First-principles data

| Crystal | Space group | Case | Theory | Remark | Result |
|---|---|---|---|---|---|
| Hf2NbTe6 | - | neutral Te vacancy defect (v_{Te}) (next to 1 Hf and 2 Nb) in a sheet, 27-atom host supercell | HSE06 | - | density of states within about 0.4 eV of the Fermi level 0.282 states/eV per atom |
| BaPtAuAs2 | #129 | - | r2SCAN | - | density of states within about 0.4 eV of the Fermi level 0.306 states/eV per atom |
| MnSnS3 | #11 | - | r2SCAN+rVV10 | - | density of states within about 0.4 eV of the Fermi level 0.239 states/eV per atom; spin polarisation near the Fermi level -13.41 %; largest spin moment on one atom 4.151 μB |
| Ag5Cu4 | #139 | - | r2SCAN | - | density of states within about 0.4 eV of the Fermi level 0.292 states/eV per atom |
| La2Co2B3C | #1 | - | HSE06 | doubtful: the average over energy may be far from the value at the Fermi level itself, and can even change the other way | density of states within about 0.4 eV of the Fermi level 0.294 states/eV per atom |
| Lu2Ni2In | #127 | substitutional Hg impurity at the In site (Hg_{In}), sublattice concentration 1/6 | r2SCAN | - | density of states within about 0.4 eV of the Fermi level 0.639 states/eV per atom |
| CuAg5Sn2Sb2 | Pm | - | r2SCAN | - | density of states within about 0.4 eV of the Fermi level 0.374 states/eV per atom; highest zone-centre vibration of the computed cell 170.6 cm⁻¹; energy of mixing from Ag3SnSb and Cu3SnSb in the P21/m structure 5.227 meV/atom |
| W5Ge4Si6 | #107 | - | MS0 | - | density of states within about 0.4 eV of the Fermi level 0.176 states/eV per atom |